DFT results

Hf2TiSe6 (C2/m, #12) / r²SCAN+rVV10 (remark: doubtful: the gap is so narrow that the bands may be inverted) / CBM effective mass 0.60 m₀
SrAuBi (F-43m, #216) / HSE06 hybrid DFT / density of states within about 0.4 eV of the Fermi energy 0.077 states/eV per atom